Simulation summary

rhombohedral Cs2LiCoCl6 [R-3m] by r²SCAN+rVV10 -> magnetization M 0.00 μ_B/atom
orthorhombic Fe8Rh3Al [Pmmm] by DFT-r2SCAN -> magnetization M 2.05 μ_B/atom